Computed values

We ran HSE12s on Ag2CuRu in I-4m2 and found that its computed E_g is 0.00 eV.
We ran r2SCAN on WP in P63/mmc (started as wurtzite) and found that its product of resistivity and electron mean free path in the ab plane is 8.661 10⁻¹⁶ Ω m², its ρ × λ parallel to the c axis is 6.285 10⁻¹⁶ Ω m² and its E − E(Pnma) is 653.6 meV/atom.
We ran PET-MAD-S 1.6 (machine-learned potential) on monoclinic In2Ga3AlNP5 in Cm and found that its ΔE_f is -0.42 eV atom⁻¹.
When tetragonal Zn2PtAg intermetallic in P4/mmm is calculated with r²SCAN+SOC, the ΔE_f is -0.31 eV atom⁻¹.
We ran PBEsol on rhombohedral rubidium bismuth sulfide (RbBiS2) in R3m and found that its volume per atom is 28.1 A^3/atom.
When Ba2PdPtH8 in C2/m is calculated with LDA (remark: doubtful: it includes the strain energy of another functional's geometry), the ΔE_f is -0.59 eV atom⁻¹.
We ran LDA on CaS2 in I4/mcm and found that its lowest q = 0 optical phonon frequency ν_opt (minus sign if imaginary) is 85.85 cm^-1.
When tetragonal Na2HfBrI5 in I4mm is calculated with PBEsol, the lowest q = 0 optical phonon frequency ν_opt (minus sign if imaginary) is -25.71 cm^-1, the orientationally averaged electronic relative permittivity ε_r,∞ is 3.784, the directionally averaged long-wavelength refractive index is 1.945 and the signed birefringence (n_ε − n_ω) is -0.078.
We ran PBEsol on tetragonal cesium sodium tantalum selenide (Cs2NaTaSe4) in I-42m and found that its ΔE_f is -1.05 eV atom⁻¹.
We ran rev-vdW-DF2 on hexagonal calcium rhodium tin germanide (CaRh3SnGe) in P-6m2 and found that its lowest q = 0 optical phonon frequency ν_opt (minus sign if imaginary) is -42.84 cm^-1.
When stannite-type copper zinc tin sulfide (+0.75% axial strain in the [100] direction) is calculated with PET-OMat-S (machine-learned potential), the lowest q = 0 optical phonon frequency ν_opt (minus sign if imaginary) is 72.80 cm^-1.
We ran HSE06 on monoclinic lanthanum scandium oxide (LaSc5O9) in Cm and found that its computed E_g is 4.77 eV.